K4NaLiB2P4 [Cm, no. 8], pressurized to 3 GPa by PBEsol+D3 -> calculated band gap 1.8 eV